{"formula": "ordered PbS0.5Se0.5", "case": "freestanding sheet", "xc": "HSEsol", "calculated band gap [eV]": 1.76}
{"formula": "B1 indium nitride", "xc": "r2SCAN+rVV10", "calculated band gap [eV]": 0.48, "observed": "InN (wurtzite, P63mc): band gap = 0.7 eV (298 K, approximate)"}